Computed values

Ga3AlAsP2Sb (space group Aem2), Si substituting for Al, 1 in 4 / LDA (remark: doubtful: it includes the strain energy of another functional's geometry) / energy of substitution: 1.6 eV